Simulation summary

## BaPd3Ga2 (space group P6/mmm)
HSE06 hybrid DFT results
elastic constant C33: 177.9 GPa
elastic constant C44: 39.79 GPa
Poisson's ratio (Hill average): 0.321
longitudinal speed of sound in a polycrystal: 4.128 km/s
transverse speed of sound in a polycrystal: 2.119 km/s
elastic Debye temperature: 262.8 K

## ZnIn2 (space group I4/mcm)
DFT (PBEsol) results
phonon-limited resistivity at 300 K: 10 μΩ cm

## CaGe2O5 (space group P-1), +2% biaxial strain in the (100) plane
PET-OMat-S (machine-learned potential) results
lowest optical phonon at the zone centre (negative if imaginary): 82.19 cm⁻¹

## CsYSnCl$_6$ (space group No. 149), (0001) in-plane biaxial strain of -1.5%
r2SCAN meta-GGA results
energy relative to the unstrained cell: 1.295 meV/atom
mean in-plane stress, positive in tension: -0.370 GPa

## SrMgRh$_2$Ge$_2$ (space group No. 164)
DFT (PBEsol) results
bulk modulus: 82 GPa

## Al$_3$NPAs (space group No. 156), (11$\bar{2}$0) in-plane biaxial strain of +1%, no out-of-plane cell relaxation
PET-OMAD-S (machine-learned potential) results
energy relative to the unstrained cell: 2.502 meV/atom
mean in-plane stress, positive in tension: 2.167 GPa

## TaNb$_2$N$_5$ (space group No. 36)
r2SCAN+SOC results
mean electron mass: 0.45 m_e

## Mg3Cd3S4Te2 (space group P3m1)
DFT-LDA results
mean electron mass: 0.13 m_e

## ordered MoOI$_{0.5}$Br$_{1.5}$ (space group No. 1)
r2SCAN+rVV10 results
density: 5.285 g/cm³
mean distance to the nearest neighbour: 2.265 Å
lattice constant a: 3.768 Å
lattice constant b: 7.150 Å
lattice constant c: 7.402 Å
mean distance from the Mo site to its 2 nearest neighbours: 1.884 Å

## tin carbide (space group No. 156), (0001) in-plane biaxial strain of +1.6%
DFT (PBEsol) results
volume: 16 Å³/atom

## ordered In$_{0.5}$Ga$_{0.5}$S$_{0.5}$Te$_{0.5}$ (space group No. 164)
BEEF-vdW results
bulk modulus: 16 GPa

## MgO (space group Fm-3m), +1.5% shear strain between [001] and [110]
AM05 results
energy relative to the unstrained cell: 0.971 meV/atom
shear stress: 2.191 GPa

## WMnNiAl (space group F-43m)
HSE06 hybrid DFT results
volume: 13 Å³/atom

## ordered MgSe$_{0.5}$Te$_{0.5}$ (space group No. 160)
HSE06 hybrid DFT results
computed band gap: 2.6 eV

## Ta$_2$IrAl$_3$ (space group No. 194)
DFT (PBEsol) results
computed band gap: 0.0 eV

## ordered Ba$_{1.5}$Sr$_{0.5}$HfSe$_{0.5}$S$_{3.5}$ (space group No. 1)
r2SCAN meta-GGA results
energy of formation: -2.1 eV/atom